monoclinic La₃SbTe₂ in #15 was studied in r²SCAN+rVV10 (remark: metallic, and in good metals electrons carry most of the heat), where its bulk/shear modulus ratio equals 1.95, its longitudinal speed of sound equals 3.94 km/s, its shear wave velocity equals 2.17 km/s, its average sound velocity equals 2.42 km/s, its Debye temperature equals 222 K and its lower limit of lattice thermal conductivity equals 0.44 W/m·K.
Within r²SCAN+rVV10, rhombohedral Cl₂₀Cs₃MnZr₇ in #167 is found to have a bulk/shear modulus ratio of 1.60, a longitudinal speed of sound of 3.32 km/s, a shear wave velocity of 1.94 km/s, an average sound velocity of 2.15 km/s, a Debye temperature of 214 K and a lower limit of lattice thermal conductivity of 0.45 W/m·K.